Calculated properties

Q: What does PBEsol give for Cu₃NbS₂Te₂ [Cmm2]?
A: The shear modulus (VRH average) is 26.34 GPa, the Young's modulus (Voigt–Reuss–Hill average) is 65.40 GPa, the νH is 0.241, the longitudinal sound velocity vl (polycrystalline) is 3.729 km/s and the transverse sound velocity vt of the polycrystalline aggregate is 2.177 km/s.